The reaction MoCl5 → MoCl4* + Cl* at a full inhibitor layer of 3-hexyne (bound by hexyne → C6H9* + ½ H2; 2.7 per nm²), less one molecule per cell, on clean Cu(111) (in-plane cell area 1.48 nm², pressure of the gas 10 Pa) was studied in transition-state theory on r2SCAN+rVV10 (remark: not checked against measurements; an unconfirmed saddle; the inhibitors move aside, over an unknown barrier; with estimated vibrations), where its Arrhenius parameter E_a for the rate constant from the adsorbed state at 400 °C equals 0.27 eV, its log₁₀ of the Arrhenius prefactor for the surface reaction starting from the adsorbed state, in s⁻¹, at 400 °C equals 13.2, its log10 of the rate constant from the adsorbed state in s⁻¹ at 400 °C equals 11.2, its log10(k_rev/s⁻¹) at 400 °C equals 12.3 and its log10 of the site-normalized forward reaction rate in s⁻¹ at 400 °C, treating the reaction as irreversible equals 4.1. Within transition-state theory on optB88-vdW//r2SCAN+rVV10, the reaction Ru(dmbd)(CO)3 → RuC9H10O3(NH2)* (in which the surface's Si-N bond parts, with what it took from the surface in brackets; Ru(dmbd)(CO)3 = tricarbonyl(2,3-dimethylbutadiene)ruthenium) at a full inhibitor layer of acetic acid (bound by AcOH + NH2* → C2H3O2* + NH3; 4.3 per nm²), less one molecule per cell, on amorphous Si3N4 with 4.3 NH2 and 4.3 NH per nm² (1.16 nm² cell, gas at 10 Pa) (remark: not checked against measurements; an unconfirmed saddle; its edge-sharing tetrahedra may be unusually reactive; one patch of a glass that a learned potential made; the slab has a lower form; with estimated vibrations) is found to have an Arrhenius parameter E_a for the rate constant from the adsorbed state at 250 °C of 1.73 eV, a log10 of the rate constant from the adsorbed state in s⁻¹ at 250 °C of -5.2, a log10(k_rev/s⁻¹) at 250 °C of -1.6 and a log10 of the reactive uptake coefficient at 250 °C of -15.6. The reaction O-H* + Hf(NMe2)4 → O-Hf(NMe2)3* + HNMe2 (Hf(NMe2)4 = tetrakis(dimethylamido)hafnium) at a full inhibitor layer of butyl(dimethylamino)dimethylsilane (bound by SiMe2(nBu)(NMe2) + H* → SiC6H15* + C2H7N; 2.1 per nm²), less one molecule per cell, on a-SiO₂ (4.1 OH/nm²) (in-plane cell area 1.45 nm², pressure of the gas 10 Pa) was studied in transition-state theory on optB88-vdW//r2SCAN+rVV10 (remark: not checked against measurements; from a constrained structure, not a true saddle; one patch of a glass that a learned potential made; the slab has a lower form; with estimated vibrations), where its Arrhenius parameter E_a for the rate constant from the adsorbed state at 250 °C equals 0.10 eV, its log10 of the rate constant from the adsorbed state in s⁻¹ at 250 °C equals 8.9, its log10(k_rev/s⁻¹) at 250 °C equals 3.4 and its log10 of the reactive uptake coefficient at 250 °C equals 0.0. Within transition-state theory on HSE06-D3(BJ)//r2SCAN+rVV10, the reaction Hf(NMe2)4 → HfC8H24N4(H)* (in which the surface's O-H bond parts, with what it took from the surface in brackets; Hf(NMe2)4 = tetrakis(dimethylamido)hafnium) at a full inhibitor layer of (diethylamino)trimethylsilane (bound by SiMe3(NEt2) + H* → SiC3H9* + C4H11N; 2.5 per nm²) on a-HfO₂ (6.7 OH/nm²) (in-plane cell area 1.19 nm², pressure of the gas 10 Pa) (remark: not checked against measurements; one patch of a glass that a learned potential made; with estimated vibrations) is found to have an Arrhenius parameter E_a for the rate constant from the adsorbed state at 250 °C of 0.38 eV, a log10 of the rate constant from the adsorbed state in s⁻¹ at 250 °C of 7.4 and a log10 of the site-normalized forward reaction rate in s⁻¹ at 250 °C, treating the reaction as irreversible of -1.5. The reaction HfCl4 → HfCl3* + Cl* at a full inhibitor layer of thiophene (bound by thiophene → C4H4S*; 2.5 per nm²) on clean Ru(0001) (in-plane cell area 1.57 nm², pressure of the gas 10 Pa) was studied in transition-state theory on rev-vdW-DF2//r2SCAN+rVV10 (remark: not checked against measurements; an unconfirmed saddle; with estimated vibrations), where its Arrhenius parameter E_a for the rate constant from the adsorbed state at 250 °C equals 0.24 eV, its log10 of the rate constant from the adsorbed state in s⁻¹ at 250 °C equals 10.8, its log10(k_rev/s⁻¹) at 250 °C equals 10.7 and its log10 of the site-normalized forward reaction rate in s⁻¹ at 250 °C, treating the reaction as irreversible equals 4.1. The reaction MoO2Cl2 → MoO2Cl* + Cl* at a full inhibitor layer of 1,3-dimethylimidazol-2-ylidene (bound by IMe → C5H7N2* + ½ H2; 3.4 per nm²), less one molecule per cell, on clean TiN(100) surface (in-plane cell area 1.78 nm², pressure of the gas 10 Pa) was studied in transition-state theory on r2SCAN+rVV10 (remark: not checked against measurements; its electronic state is in doubt; with estimated vibrations), where its Arrhenius parameter E_a for the rate constant from the adsorbed state at 400 °C equals 1.00 eV, its log₁₀ of the Arrhenius prefactor for the surface reaction starting from the adsorbed state, in s⁻¹, at 400 °C equals 13.2, its log10 of the rate constant from the adsorbed state in s⁻¹ at 400 °C equals 5.8, its log10(k_rev/s⁻¹) at 400 °C equals 10.7 and its log10 of the site-normalized forward reaction rate in s⁻¹ at 400 °C, treating the reaction as irreversible equals 4.1. Within transition-state theory on rev-vdW-DF2//r2SCAN+rVV10, the reaction imidazole → N2C3H3* + H* (by N-H scission) on clean W(110) (in-plane cell area 1.13 nm², pressure of the gas 10 Pa) (remark: this method missed its lab check on sticking probabilities; with estimated vibrations) is found to have an Arrhenius parameter E_a for the rate constant from the adsorbed state at 250 °C of 0.95 eV, a log10 of the rate constant from the adsorbed state in s⁻¹ at 250 °C of 4.6, a log10(k_rev/s⁻¹) at 250 °C of 1.2 and a log10 of the reactive uptake coefficient at 250 °C of 0.0. The reaction O-H* + Ru(tmm)(CO)3 → O-Ru(CO)3(tmm·H)* (Ru(tmm)(CO)3 = tricarbonyl(trimethylenemethane)ruthenium) at a full inhibitor layer of acetylacetone (enol) (bound by Hacac + OH* → C5H7O2* + H2O; 3.0 per nm²), less one molecule per cell, on hydroxylated m-ZrO₂(1̄11) slab carrying 4.5 bridging OH per nm² (in-plane cell area 1.33 nm², pressure of the gas 10 Pa) was studied in transition-state theory on optB88-vdW//r2SCAN+rVV10 (remark: not checked against measurements; the reference layer relaxed to a lower form; with estimated vibrations), where its Arrhenius parameter E_a for the rate constant from the adsorbed state at 250 °C equals 1.46 eV, its log10 of the rate constant from the adsorbed state in s⁻¹ at 250 °C equals -0.9, its log10(k_rev/s⁻¹) at 250 °C equals 5.7 and its log10 of the site-normalized forward reaction rate in s⁻¹ at 250 °C, treating the reaction as irreversible equals -8.0. Within transition-state theory on r2SCAN+rVV10, the reaction O-H* + Mo(NtBu)2(NMe2)2 → O-Mo(NtBu)2(NMe2)* + HNMe2 (Mo(NtBu)2(NMe2)2 = bis(tert-butylimido)bis(dimethylamido)molybdenum) on amorphous TiO2 with 4.1 OH per nm² (1.46 nm² cell, gas at 10 Pa) (remark: this method missed its lab check on sticking probabilities; a lower path may exist; one patch of a glass that a learned potential made; with estimated vibrations) is found to have an Arrhenius parameter E_a for the rate constant from the adsorbed state at 250 °C of 0.23 eV, a log₁₀ of the Arrhenius prefactor for the surface reaction starting from the adsorbed state, in s⁻¹, at 250 °C of 13.9, a log10 of the rate constant from the adsorbed state in s⁻¹ at 250 °C of 11.7, a log10(k_rev/s⁻¹) at 250 °C of 2.7 and a log10 of the reactive uptake coefficient at 250 °C of 0.0. The reaction O-H* + SiH4 → O-SiH3* + H2 on a-Al₂O₃ (7.2 OH/nm²) (in-plane cell area 1.11 nm², pressure of the gas 10 Pa) was studied in transition-state theory on ωB97M-V//r2SCAN+rVV10 (remark: r2SCAN+rVV10 missed its lab check on sticking probabilities; a higher saddle may lie on the way; an unconfirmed saddle; an upper limit; from a constrained structure, not a true saddle; includes a surface proton's move; one patch of a glass that a learned potential made; other bonds change too; the slab has a lower form), where its Arrhenius parameter E_a for the rate constant from the adsorbed state at 250 °C equals 0.93 eV and its log10 of the rate constant from the adsorbed state in s⁻¹ at 250 °C equals 2.6. Within transition-state theory on rev-vdW-DF2//r2SCAN+rVV10, the reaction MoO2Cl2 → MoO2Cl* + Cl* at a full inhibitor layer of methanesulfonic acid (bound by MeSO3H → CH3SO3* + ½ H2; 5.9 per nm²), less one molecule per cell, on bare Mo(110) (1.54 nm² cell, gas at 10 Pa) (remark: not checked against measurements; its electronic state is in doubt; the inhibitors move aside, over an unknown barrier; the reference layer relaxed to a lower form; with estimated vibrations) is found to have an Arrhenius parameter E_a for the rate constant from the adsorbed state at 400 °C of 0.74 eV, a log10 of the rate constant from the adsorbed state in s⁻¹ at 400 °C of 7.7, a log10(k_rev/s⁻¹) at 400 °C of 12.5 and a log10 of the site-normalized forward reaction rate in s⁻¹ at 400 °C, treating the reaction as irreversible of 1.3.